Simulation summary

According to r2SCAN, NbRuTa2 (P4/mmm, tetragonal) has an interband ε2 at 0.5 eV of 67, an interband ε2 at 0.75 eV of 57, an interband ε2 at 1 eV of 46, an interband ε2 at 1.25 eV of 40, an interband ε2 at 1.5 eV of 34 and an interband ε2 at 2 eV of 24. At the r2SCAN level, Ca3N2Sn3Sr4 (Cmmm, orthorhombic) shows an interband ε2 at 0.5 eV of 7.9, an interband ε2 at 0.75 eV of 4.5, an interband ε2 at 1 eV of 4.8, an interband ε2 at 1.25 eV of 12, an interband ε2 at 1.5 eV of 12 and an interband ε2 at 2 eV of 11.